{"compound": "Nb2Ni", "space_group": "I4/mcm", "method": "hybrid DFT (HSE06)", "V/N [A^3/atom]": 15}
{"compound": "ordered Sn0.5Ge0.5Se0.5Te0.5", "space_group": "R3m", "method": "DFT (r2SCAN)", "reciprocal of the direction-averaged inverse hole effective mass [m_0]": 0.190}
{"compound": "RuPtAl2", "space_group": "P4/mmm", "method": "SG4", "V/N [A^3/atom]": 14}
{"compound": "Zr2Pt2GaAs", "space_group": "I-42d", "method": "PET-OMat-S (machine-learned potential)", "Voigt–Reuss–Hill shear modulus [GPa]": 56.79, "VRH-averaged elastic modulus E [GPa]": 150.0, "elastic stiffness c11 [GPa]": 200.4, "elastic stiffness c12 [GPa]": 111.7, "elastic stiffness c13 [GPa]": 109.1, "elastic stiffness c33 [GPa]": 195.6}
{"compound": "GaAl3N4", "space_group": "Amm2", "method": "PET-OMAD-S (machine-learned potential)", "average lattice thermal conductivity at room temperature [W m⁻¹ K⁻¹]": 117.6, "Tr(κ_L)/3 at room temperature with zero isotopic mass variance [W m⁻¹ K⁻¹]": 122.8}
{"compound": "V2PdAuS4", "space_group": "P-3m1", "method": "hybrid DFT (HSE06)", "D(E) averaged from about 0.2 eV below to about 0.2 eV above E_F [states/eV per atom]": 0.216}
{"compound": "Ge3Sn2C3", "space_group": "Fmm2", "method": "DFT (r2SCAN)", "V/N [A^3/atom]": 16}
{"compound": "GaSF", "space_group": "P3m1", "method": "HISS", "computed electronic band gap [eV]": 5.1}